- B4 Hf2 N4 Zr5 (0001) [R-3m]: r²SCAN work function φ 4.58 eV
- Ag3Al5S9 [P1]: r²SCAN shear modulus G 21 GPa, Young modulus 54 GPa
- TaMo4ReS12 [P-6]: r²SCAN+rVV10 average volume per atom 18.2 A^3/atom
- phenakite (beryllium silicate): r²SCAN mass per unit volume 2.96 g cm⁻³, E_hull (compound itself excluded from the hull) -17 meV atom⁻¹, cohesive energy per atom 6.36 eV per atom [measured: density = 3 g/cm³ (phenazite, 298 K)]
- As12 Be1 Cd7 P4 Si7 Sn1 [P1]: B3LYP net magnetic moment μ 0.00 Bohr magnetons per atom
- NaNdSe2 [R-3m]: a fit to the RPA's screening (on r²SCAN's bands) screening parameter μ 1.17 Å⁻¹
- BeGa2O4 [Pnma]: r²SCAN shear modulus G 115 GPa, Young modulus 293 GPa
- K7NaSn8O12 [R32], (10-11) surface: r²SCAN specific surface energy 0.50 J/m2
- As4 S30 [P1]: r²SCAN+D4 average volume per atom 28.1 A^3/atom
- beta-Li3TaO4 [C2/c], neutral Ta vacancy, Ta-rich: r²SCAN E_f 14.62 eV
- rock-salt zirconium monophosphide: r²SCAN+rVV10 bulk elastic modulus 145 GPa
- lanthanum indium oxide (La3InO6) [Cmc21], (1 1 0) surface plane: r²SCAN+rVV10 EA (semi-local DFT) 1.99 eV, semilocal IP 5.22 eV
- Sr3WN4 [Pmn21]: r²SCANh net magnetic moment μ 0.00 Bohr magnetons per atom
- FeNi2Zn intermetallic [I4/mmm], (2 1 3) surface plane: r²SCAN specific surface energy 2.22 J/m2
- Sr4YBiSe4 [I4/m]: r²SCAN E_hull (compound itself excluded from the hull) 60 meV atom⁻¹
- Y2Pd intermetallic [I4/mcm]: r²SCAN (remark: the magnetic order is undecided) largest atomic magnetic moment 0.27 Bohr magnetons, magnetisation μ0M 0.23 T, unsigned degree of spin polarisation at EF 41 %
- Ba1 F1 O4 Sc1 Si1 [C2/c]: r²SCAN net magnetic moment μ 0.00 Bohr magnetons per atom
- tantalum niobium tin carbide (TaNb2SnC2) [P63/mmc]: r²SCAN net magnetic moment μ 0.00 Bohr magnetons per atom
- titanium tantalum gold boride (Ti2TaAu2B4) [P-3m1]: r²SCAN formation energy -0.74 eV per atom
- tantalum niobium palladium sulfide (Ta6NbPdS) [P4/nmm], (0 0 1) surface plane: rev-vdW-DF2 specific surface energy 0.34 J/m2
- NiPd2Pt2 intermetallic [P4/mmm]: r²SCAN largest atomic magnetic moment 1.06 Bohr magnetons, magnetisation μ0M 0.41 T, unsigned degree of spin polarisation at EF 60 %, magnetic energy difference ΔE = E_other − EFM (lowest-energy other order) 44 meV per magnetic atom
- Pt2Sn3 intermetallic [P63/mmc], (10-10) surface plane: learned potential, on a structure that it relaxed and DFT didn't CO adsorption energy from a machine learning potential (structure relaxed with that potential, not DFT) -0.50 eV
- lead magnesium oxide (PbMgO3) [R3c]: r²SCAN average volume per atom 12.1 A^3/atom
- barium gold tin selenide (BaAu2SnSe4) [Pban], (0 1 0) surface plane: r²SCAN specific surface energy 0.15 J/m2